r2SCAN meta-GGA predicts that CsRu₂As₂ (101) (I4/mmm) (3.9-Å-thick slab) has a surface energy σ of 1.09 J/m2.

HSE06 hybrid DFT gives AcCN₂F (010) (P2₁/m) (6.2-Å-thick slab) a surface energy σ of 0.67 J/m2.

In the lab, GaP (F-43m) shows a surface energy of 0.94 J/m² ((110) face, fracture energy, fracture experiments). r2SCAN meta-GGA predicts that a (001) slab of GaP (gallium monophosphide) (P4₂/mnm) (5.8-Å-thick slab) has a surface energy σ of 0.87 J/m2.

HSEsol predicts that Ag₇Al (100) (I4/mmm) (4.0-Å-thick slab) (remark: doubtful: it includes the strain energy of another functional's geometry) has a surface energy σ of 1.11 J/m2.